## Mo3Mn8In [No. 115]
r²SCAN results
magnetic moment per atom: 0.00 μB/atom

## YB [No. 63]
r²SCAN results
remark: the magnetic order is undecided
magnetic moment per atom: 0.09 μB/atom

## FeGeF7 [No. 74]
r²SCAN+U+rVV10 results
formation enthalpy: -2.59 eV/atom

## CsRbCu4F12 [No. 31]
r²SCAN+rVV10 results
theoretical band gap E_g: 0.39 eV

## In9B [No. 11]
r²SCAN results
D_calc: 7.05 g/cm3
cohesive energy (E_coh): 2.74 eV/atom
DOS at the Fermi level: 0.37 per eV per atom

## NaSrSb [No. 194]
HSE06 results
theoretical band gap E_g: 0.71 eV

## WMoO4 [No. 26]
r²SCAN+U results
energy lowering from the most stable collinear to a spiral spin structure: 0.0 meV per magnetic atom
magnitude of the spin-spiral wave vector q: 0 ° per nm
deviation from collinearity of the nearest mutually rotated spins in the spin spiral: 0.00 °
share of the cost of twisting the spins removed by exchange frustration: 40 %

## Cu3AlO6 [No. 51]
r²SCAN results
remark: the magnetic order is undecided
largest atom-resolved magnetic moment: 0.70 μ_B
magnetisation μ_0M: 0.17 T
abs((N_↑ − N_↓)/(N_↑ + N_↓)) at E_F: 32 %
lowest energy among non-FM spin configurations, referenced to FM: 0.0 meV per magnetic atom

## Mo2Si2O7 [C2/m]
r²SCANh results
volume: 11.6 Å³/atom

## Ba2TaO5 [No. 2]
r²SCAN results
volume: 15.6 Å³/atom

## AlSnTaO6 [P2]
r²SCAN+rVV10 results
volume: 10.6 Å³/atom

## LaGa3O3 [P-3m1]
r²SCAN results
formation enthalpy: -1.72 eV/atom

## NiPd4Cu3 [No. 229], double counting: fixed, bands: r2scan, kelvin: 600
r²SCAN+DMFT at 600 K with a fixed double counting results
smaller of the magnetic-ion shares of the valence and conduction band edge states in DMFT, taken as 0 when no gap exists or a wide band sets it: 0.00 %

## Ti4Cr2InGe(210) surface [No. 115]
r²SCAN results
surface energy: 1.89 J/m²

## LiHg2FeTe4 [No. 121]
r²SCAN+rVV10 results
formation enthalpy: -0.28 eV/atom

## MoFe3Al6Si2(106) surface [No. 123]
r²SCAN results
vacuum work function: 4.60 eV